{"compound": "chromium(IV) oxide", "space_group": "Pbca, no. 61", "method": "r²SCAN", "ΔH_f [eV/atom]": -2.12, "expt.": "CrO2 (P42/mnm): formation enthalpy = -582 kJ/mol (298 K)"}
{"compound": "Nb12SnSi5C6", "space_group": "P-62m", "method": "r²SCAN", "ΔH_f [eV/atom]": -0.57}
{"compound": "Ni5O8", "space_group": "P4332", "method": "r2SCAN+U", "ΔH_f [eV/atom]": -0.80}
{"compound": "Mg2Hg8SeS9", "space_group": "P1", "method": "r2SCAN+rVV10", "ΔH_f [eV/atom]": -0.49}
{"compound": "NaInSi₂O₆", "space_group": "C2/c, no. 15", "system": "treated as non-magnetic", "method": "r²SCAN", "ΔH_f [eV/atom]": -2.64}
{"compound": "ScAlB₂O₆", "space_group": "C2/c, no. 15", "method": "r²SCAN", "ΔH_f [eV/atom]": -3.11}
{"compound": "intermetallic CoNi", "space_group": "R3̄m, no. 166", "method": "r²SCAN", "ΔH_f [eV/atom]": 0.02}
{"compound": "CsLaTh₂O₆ (cesium lanthanum thorium oxide)", "space_group": "P2₁/m, no. 11", "method": "HSE06", "ΔH_f [eV/atom]": -3.45}
{"compound": "Gd₃NTe₃", "space_group": "Cmce, no. 64", "method": "r2SCAN+rVV10", "ΔH_f [eV/atom]": -1.71}
{"compound": "Ba4Sr2Hf4Nb4O19", "space_group": "I4/mmm", "method": "r²SCAN", "ΔH_f [eV/atom]": -3.28}
{"compound": "intermetallic Mn₈Sn₅", "space_group": "Pnma, no. 62", "method": "r²SCAN", "ΔH_f [eV/atom]": -0.06}
{"compound": "PbBi₂V₂MoO₁₂", "space_group": "P4̄, no. 81", "method": "r²SCAN", "ΔH_f [eV/atom]": -2.02}
{"compound": "silver thioaluminate", "space_group": "P4̄m2, no. 115", "method": "r2SCAN+rVV10", "ΔH_f [eV/atom]": -0.86}
{"compound": "VMoC (vanadium molybdenum carbide)", "space_group": "P31m, no. 157", "method": "r²SCAN", "ΔH_f [eV/atom]": -0.38}
{"compound": "Mg₁₅OsBr₆Cl₂₆", "space_group": "C2/m, no. 12", "method": "r2SCAN+rVV10", "ΔH_f [eV/atom]": -2.00}
{"compound": "CuInZrS₃ (copper indium zirconium sulfide)", "space_group": "Pnma, no. 62", "method": "r²SCAN", "ΔH_f [eV/atom]": -1.09}
{"compound": "GaZr₂CS₂", "space_group": "P3̄m1, no. 164", "method": "r²SCAN", "ΔH_f [eV/atom]": -1.16}
{"compound": "Ti30WMo6N39", "space_group": "P-31m", "method": "r²SCAN", "ΔH_f [eV/atom]": -1.62}
{"compound": "T2-MgAl2C2", "space_group": "P-3m1", "method": "r²SCAN", "ΔH_f [eV/atom]": -0.20}
{"compound": "Cu₃Si₂AsSe₄", "space_group": "Cm, no. 8", "method": "HSE06", "ΔH_f [eV/atom]": -0.36}
{"compound": "Ni₃CdB₂ (nickel cadmium boride)", "space_group": "C2/m, no. 12", "method": "r²SCAN", "ΔH_f [eV/atom]": -0.19}
{"compound": "RbHf3TiN5", "space_group": "R3m", "method": "r²SCAN", "ΔH_f [eV/atom]": -1.65}
{"compound": "ordered W₀.₅Mo₀.₅S₂", "space_group": "Pmn2₁, no. 31", "method": "r²SCAN", "ΔH_f [eV/atom]": -0.94}
{"compound": "CuAu6Al2", "space_group": "P-62m", "method": "r²SCAN", "ΔH_f [eV/atom]": -0.20}